Simulation summary

restructured form of amorphous HfO2 with F, recoil ejection of O from the surface, O bonded to 3 Hf atoms of the slab and 3.15 Å lower than the highest atom, initial velocity along the outward normal, 1.19 nm² supercell, T = 0 K by r2SCAN (remark: a learned potential made the glass; on a coarse k-mesh that may miss the band edges) → calculated band gap of the slab (before the kick) 4.32 eV